{"formula": "ordered Sb2Te0.75Se2.25", "sg": "Pm, monoclinic", "case": "-0.5% uniaxial deformation along [010]", "xc": "HSE", "calculated lowest direct band-gap energy E_dir [eV]": 0.929}
{"formula": "GaS", "case": "sheet", "xc": "HSE06@PBE", "calculated lowest direct band-gap energy E_dir [eV]": 3.810}
{"formula": "Hf2ZrS3Se3", "sg": "P3m1", "xc": "TASK", "calculated lowest direct band-gap energy E_dir [eV]": 1.762}
{"formula": "alpha-NaOH", "sg": "Cmcm", "case": "+1.5% biaxial strain in the (001) plane", "xc": "HSE06@PBE", "calculated lowest direct band-gap energy E_dir [eV]": 4.742}
{"formula": "Ge2N4Si", "sg": "I-42d, tetragonal", "xc": "PBEsol+D3(BJ)", "calculated lowest direct band-gap energy E_dir [eV]": 2.685}
{"formula": "Au2GeS4Zn", "sg": "I-42m, tetragonal", "xc": "HSE", "calculated lowest direct band-gap energy E_dir [eV]": 0.672}
{"formula": "LaLuAl2O6", "sg": "P4/mmm", "xc": "DFT-LDA", "calculated lowest direct band-gap energy E_dir [eV]": 3.563}
{"formula": "ilmenite NaBiO3", "sg": "R-3", "case": "+1.8% shear strain between [11-20] and [1-100]", "xc": "HSE06@PBE", "calculated lowest direct band-gap energy E_dir [eV]": 2.690}
{"formula": "ordered Zr0.25Ti0.75O2", "sg": "P-4m2, tetragonal", "case": "-1.5% uniaxial deformation along [110]", "xc": "PBE+U", "calculated lowest direct band-gap energy E_dir [eV]": 2.776}
{"formula": "ordered W0.25Mo0.75S2", "sg": "Pmm2, orthorhombic", "case": "+3% equibiaxial strain in (010), other strain components zero", "xc": "HSE06@PBE", "calculated lowest direct band-gap energy E_dir [eV]": 1.725}
{"formula": "ordered Cd0.75Hg0.25S", "sg": "P-43m, cubic", "case": "at the lattice parameters of Cd3HgSe4", "xc": "r²SCAN", "calculated lowest direct band-gap energy E_dir [eV]": 0.838}
{"formula": "AlO3Y", "sg": "R3m, rhombohedral", "xc": "GGA-PBE", "calculated lowest direct band-gap energy E_dir [eV]": 4.111}